Ca2CdO3 (calcium cadmium oxide) [Immm, orthorhombic]
functional: WC
atomic volume: 14.2 Å^3/atom